Simulation summary

[LDA] MgZn3O4 in P3m1, -2% biaxial strain in the (0001) plane: cell volume per atom = 11.3 Å^3/atom